First-principles data

La12Y3Sc in P4/mmm / DFT (r2SCAN) / electrons outside the atoms per formula unit 0.02
rhombohedral FrAmO₂(NO₃)₃ in R3̄c / DFT (r2SCAN) / field gradient Vzz (Fr) -8.60 ×10²¹ V/m² / field gradient's asymmetry (Fr) 0.00 / field gradient Vzz (N) 0.63 ×10²¹ V/m² / field gradient's asymmetry (N) 0.34 / quadrupole coupling size (N) 0.311 MHz / highest NQR line (N) 0.260 MHz
rhombohedral MgTi₂Fe₈Ga in R3m / DFT (r2SCAN) / energy of formation -0.08 eV per atom
trigonal Na₄Ce₂Cl₉ in P3̄c1 / r2SCAN+U / other spins edge below the valence band top 4.58 eV / other spins edge above the conduction band bottom 0.74 eV
monoclinic Ag₂Au₃Sn₂ in C2/m / DFT (r2SCAN) / states at the Fermi level per eV per atom of its element (Ag 4d) 0.055 / states at the Fermi level per eV per atom of its element (Au 5d) 0.087 / states at the Fermi level per eV per atom of its element (Sn 5s) 0.079 / states at the Fermi level per eV per atom of its element (Sn 5p) 0.54
tetragonal YScPtAg in P4mm / DFT (r2SCAN) / states at Fermi level with spin-orbit coupling 0.74 per eV per atom
trigonal Cs₂LiRhBr₆ in P3̄m1 / r2SCAN+rVV10 shifted to the HSE06 gap / refractive index at 589 nm (across c) 2.04 / refractive index at 589 nm (along c) 2.03
monoclinic HgBiSb in P2₁/m / r2SCAN+rVV10 / resistivity times mean free path along worst axis 57.5 ×10⁻¹⁶ Ω m²